DFT results

* WNb$_2$CN$_2$ in #187, (11$\bar{2}$0) surface, 4.4-Å-thick slab: GGA-PBEsol work function 4.14 eV
* Ru$_3$V in #194, (0001) surface, 4.2-Å-thick slab: GGA-PBEsol work function 4.84 eV
* In$_4$Rh$_2$Ir, (10$\bar{1}$1) slab, about 8 Å thick, orientation given in the ordered crystal's axes, with lead in place of the outermost indium: r²SCAN work function 4.22 eV
* Ti2Al3 in I4/mmm, (100) surface, 4.2 Å film: r²SCAN work function 3.71 eV
* Zr$_4$HfC$_4$N in #139, (110) surface, 9.3-Å-thick slab: r²SCAN work function 3.48 eV
* MnFe7 in I4/mmm, (100) surface, 9.9 Å film: HSE (remark: doubtful) work function 4.85 eV
* Ru$_6$Ti$_5$As, (001) slab, about 13 Å thick, orientation given in the ordered crystal's axes, with hafnium in place of the outermost titanium: SG4 work function 4.29 eV
* Cd$_2$Ba in #74, (110) surface, 8.8-Å-thick slab: HSE12 work function 2.78 eV
* Y2Ni2Sn in Immm, (010) surface, 8.3 Å film: v2-sregTM work function 3.97 eV
* Zn$_3$Au$_4$Ni in #123, (110) surface, 11.1-Å-thick slab: r²SCAN work function 4.86 eV
* YGeS in #129, (101) surface, 17.2-Å-thick slab: LDA work function 4.42 eV
* La3BiS2 in P-3m1, (11-20) surface, 6.4 Å film: vdW-DF-C09 work function 2.81 eV
* RuPt in P4/mmm, (110) surface, 5.7 Å film: vdW-DF-cx work function 5.32 eV
* VNi8 in I4/mmm, (100) surface, 11.1 Å film: GGA-PBEsol work function 4.82 eV
* Sc2Zr2N3, (001) film, about 11 Å thick (on the ordered crystal's own axes): GGA-PBEsol work function 3.46 eV
* VZrTe$_4$ in #10, free-standing 2D crystal, thickness 1 layer: r2SCAN+rVV10 work function 5.23 eV
* NiPtW in #107, (110) surface, 9.6-Å-thick slab: LDA work function 5.20 eV
* CsCl-type PdCa in #221, (110) surface, 9.8-Å-thick slab: HSE work function 3.00 eV
* GaAg$_2$Ca in #166, (10$\bar{1}$0) surface, 3.9-Å-thick slab: r²SCAN work function 3.30 eV
* ScAsTe, (010) slab, about 8 Å thick, orientation given in the ordered crystal's axes, with phosphorus in place of the outermost arsenic: LDA work function 4.58 eV
* BaIr2BAs in I4mm, (100) surface, 7.9 Å film: LDA work function 4.05 eV
* Zn$_2$Ir$_3$ in #166, (10$\bar{1}$1) surface, 7.1-Å-thick slab: optB88-vdW work function 5.12 eV
* SrPdSi in P213, (001) surface, 9.7 Å film: LDA work function 3.53 eV
* InTi$_3$N in #12, (010) surface, 8.3-Å-thick slab: vdW-DF-cx work function 3.44 eV